DFT results

Stillinger-Weber (force field) predicts that ordered Cd0.75Hg0.25Se0.625Te0.375 (space group P3m1) has a cell volume per atom of 30.0 A^3/atom.
PBEsol+D3(BJ) predicts that Mg3HgSe4 (space group P-43m) (+0.8% biaxial strain in the (111) plane) has an E(ε) − E(0) of 0.843 meV atom⁻¹ and a mean in-plane stress σ∥ (positive = tensile) of 0.624 GPa.
DFT-PBEsol gives ordered Sc0.4Ga0.2Al0.4N (space group R3m) a bulk modulus B0 of 231 GPa.
DFT-PBEsol predicts that FrAgCu2Se2 (space group C2/m) (+2% biaxial strain in the (010) plane) has a static k value of 7.7.
DFT-HSE06 predicts that GaZn2Ti3 (space group P-3m1) has a theoretical energy gap of 0.00 eV.
PBEsol+D3(BJ) gives ordered In0.5Al0.5S0.5Se0.5 (space group Pm) (remark: doubtful: it includes the strain energy of another functional's geometry) an E_form of -0.60 eV/atom.
DFT (LDA) predicts that ordered In1.25Ga0.25Al0.5O3 (space group P1) (remark: doubtful: it includes the strain energy of another functional's geometry) has an E_form of -2.21 eV/atom.
PET-MAD-S 1.6 (machine-learned potential) predicts that ZnCaPH (space group R-3m) has a bulk modulus B0 of 60 GPa.
PET-OMat-S (machine-learned potential) predicts that Be2Zn (space group Fd-3m) has a Hill shear modulus of 79.36 GPa, a Hill-averaged Young's modulus of 190.8 GPa, an elastic constant C11 of 217.4 GPa, an elastic constant C12 of 51.47 GPa, an elastic constant C44 of 77.05 GPa and a ν (Hill average) of 0.202.
DFT (LDA) predicts that Sn2Mn3VC2 (space group P3m1) (on the lattice of VMn3Ga2C2) (remark: doubtful) has a magnetic moment of 0.25 μB/atom.
DFT-PBEsol predicts that Al4SrS7 (space group C2/c) (+1% uniaxial strain along [010]) has a softest optical mode frequency at q = 0 (negative if unstable) of 25.18 cm-1, an average electronic part of the relative permittivity of 4.630 and a directionally averaged long-wavelength refractive index of 2.152.
MACE-MPA-0 (machine-learned potential) predicts that Ba2IrAgC (space group P4/mmm) has a softest optical mode frequency at q = 0 (negative if unstable) of 32.41 cm-1.
DFT-PBEsol gives Ga2PdIrSr (space group I-4m2) (remark: without LO-TO splitting) a highest optical phonon frequency at Γ of 234 cm-1.
DFT-r2SCAN gives Zn2Ni3CdMg2 (space group Immm) (on the lattice of Mg2CdPd3Zn2) an average nearest-neighbor distance of 2.676 angstrom and an average nearest-neighbor distance at the 12-coordinate Ni site of 2.826 angstrom.
DFT-r2SCAN predicts that ZnNiRuHf (space group Pmmm) has an e-ph coupling constant of 0.110 and an average distance an electron travels between collisions at 300 K of 23.96 nm.
DFT-HSE06 predicts that ZrV2N (space group Cmmm) has a cell volume per atom of 13.1 A^3/atom.